## tetragonal ThCu$_2$Si$_2$ (space group P4/nmm)
r2SCAN+SOC results
density of states within about 0.2 eV of the Fermi energy: 0.250 states/eV per atom

## orthorhombic Ba$_2$ZrTiO$_6$ (space group Amm2), neutral zirconium antisite on the barium site, 30-atom cell, chemical potentials of the pure elements
SevenNet-0 (machine-learned potential) results
E$_{form}$: 2.5 eV

## B19 TiAu(110), 7.3 Å slab
RPBE results
density of states within about 0.2 eV of the Fermi energy: 1.018 states/eV per atom
spin polarization near E$_F$: 28.99 %
largest single-site spin moment (m$_{max}$): 0.690 Bohr magnetons

## trigonal ordered Si$_{0.5}$Sn$_{0.5}$ (space group P3m1), neutral tin-site vacancy (next to 4 Sn), 24-atom supercell
DFT (PBE) results
density of states within about 0.4 eV of the Fermi energy: 0.294 states/eV per atom

## cubic Ba$_4$ZrTi$_3$O$_{12}$ (space group Im$\bar{3}$m)
PET-MAD-S 1.6+D3(BJ) (machine-learned potential) results
remark: doubtful: the cell and its end members may not have kept one structure
mixing energy relative to BaTiO$_3$ and BaZrO$_3$ in the Pm$\bar{3}$m structure: 6.628 meV atom⁻¹

## rhombohedral AuSbTe$_2$(11$\bar{2}$0) (space group R3m), 8.3 Å slab
PBE+D3(BJ) results
WF: 5.0 eV

## trigonal Hf$_2$NbCN$_2$ (space group P3m1), neutral carbon-site vacancy, 24-atom cell, chemical potentials of the pure elements
LAK results
remark: doubtful: it includes the strain energy of another functional's geometry
E$_{form}$: 1.6 eV

## beta-PbF$_2$(111), 6.9 Å slab
DFT (PBE) results
surface energy: 0.2 J/m^2

## trigonal IrPd$_2$NiSi$_2$(11$\bar{2}$0) (space group P3m1), 7.9 Å slab
DFT (PBEsol) results
surface energy: 2.0 J/m^2

## D019 WIr$_3$
DFT (PBEsol) results
theoretical E$_g$: 0.0 eV

## CaB6 (space group Pm-3m), (110) surface, 14.6 Å film
r2SCAN meta-GGA results
mean nearest-neighbor separation: 1.856 angstrom
extent of the slab's atomic coordinates along the surface normal: 13.42 angstrom
smallest interatomic separation: 1.635 angstrom

## tetragonal RhCuAl$_6$ (space group P4/mmm), germanium-on-aluminum substitution (next to 9 Al and 4 Rh), on 1 of 24 sublattice sites
DFT (PBE) results
remark: doubtful
density of states within about 0.4 eV of the Fermi energy: 0.407 states/eV per atom

## tetragonal TlInSe$_2$ (space group I4/mcm), zinc-on-indium substitution, on 1 of 8 sublattice sites
DFT (PBEsol) results
substitution energy: 0.6 eV

## SiGe (space group C2/c), neutral Si vacancy, 32-atom cell
r2SCAN meta-GGA results
density of states within about 0.4 eV of the Fermi energy: 0.172 states/eV per atom

## rhombohedral C (space group R$\bar{3}$m), neutral native carbon interstitial, 36-atom cell, chemical potentials of the pure elements
DFT-LDA results
E$_{form}$: 8.6 eV

## trigonal ThHf$_3$Pd$_{12}$ (space group P$\bar{3}$m1)
r2SCAN meta-GGA results
E$_f$: -0.9 eV/atom

## kesterite Cu2ZnSnSe4 (space group I-4), Pb substituting for Sn, 1 in 4
DFT (PBE) results
theoretical largest spacing between adjacent energy levels near the Fermi level: 0.339 eV
theoretical ε(lowest unoccupied) − ε(highest occupied): 0.000 eV
observed: undoped Cu2ZnSnSe4 (kesterite, I-4): band gap = 1.05 eV (direct, at zone centre, diffuse reflectance and transmission)

## tetragonal ZrCuSi$_2$(100) (space group P4/nmm), 7.3 Å slab
r2SCAN meta-GGA results
remark: doubtful: it includes the strain energy of another functional's geometry
surface energy: 2.0 J/m^2

## Hf3CN2 (space group P2/m), O substituting for N (site 1 of 3), 1 in 8
DFT (PBEsol) results
length of lattice vector a: 5.562 angstrom
b-axis length: 3.207 angstrom
c-axis lattice parameter: 7.831 angstrom
mean dopant-site bond length (CN = 6): 2.326 angstrom
relative change in volume per atom: 0.137 %

## alpha-SnO, ultrathin sheet, 2-layer stack
r2SCAN+D3(BJ) results
ionization potential (IP): 4.7 eV
observed: SnO (P4/nmm): ionisation energy = 4.65 eV (film, p-type, measured in air, photoelectron spectroscopy in air)

## D03 TaW$_3$
rSCAN results
theoretical E$_g$: 0.0 eV

## GeSi3 (space group Pmm2), Ga substituting for Si (site 6 of 6), 5.56% Ga
DFT (PBEsol) results
length of lattice vector a: 3.888 angstrom
b-axis length: 11.62 angstrom
c-axis lattice parameter: 5.514 angstrom
relative change in volume per atom: 0.538 %

## trigonal Ga$_4$PAs$_2$Sb (space group P3m1), selenium-on-phosphorus substitution, on 1 of 4 sublattice sites
SCAN results
theoretical ε(lowest unoccupied) − ε(highest occupied): 0.000 eV

## rhombohedral HfSn$_3$S$_8$ (space group R$\bar{3}$m), neutral sulfur-site vacancy (next to 1 Hf and 2 Sn), 24-atom cell, chemical potentials of the pure elements
MACE-MPA-0 (machine-learned potential) results
E$_{form}$: 1.5 eV